Simulation summary

DFT (LDA) predicts that hexagonal CdKSb in P6₃mc, #186 (remark: without LO-TO splitting) has a top zone-centre optical mode of 166 cm^-1.